Computed values

With HSE03+SOC, we obtain for tetragonal HfV2In4 in I4/mmm, no. 139 an electronic DOS in a window of about ±0.2 eV centered on the Fermi energy of 0.271 states/eV per atom.
With r²SCAN, we obtain for CdN6 in C2 (at 15 GPa) a theoretical band gap of 1.88 eV.
Calculations on hexagonal KAlSi in P6_3/mmc, no. 194 with PBEsol yield a volume of 27.8 A^3/atom.
Calculations on monoclinic AlInGa2N2As2 in Pm, no. 6 (+4.5% biaxial strain parallel to (001)) with r²SCAN yield an E_strain of 43.97 meV atom⁻¹ and a mean biaxial stress (tension positive) of 8.629 GPa.
With PET-OMAD-S (machine-learned potential), we obtain for trigonal Pb3Hg2ZnS6 in P3m1, no. 156 a ΔE_f of -0.32 eV/atom.
Calculations on Ni6Zn2C in Fm-3m with LDA yield an electronic DOS in a window of about ±0.2 eV centered on the Fermi energy of 0.184 states/eV per atom.
Calculations on triclinic Al2TeSBr2 in P-1, no. 2 with optB88-vdW yield a ΔE_f of -1.21 eV/atom.
With vdW-DF3-opt1, we obtain for tetragonal Zr2HfGa5 in I4mm, no. 107 (remark: doubtful: it includes the strain energy of another functional's geometry) a ΔE_f of -0.51 eV/atom.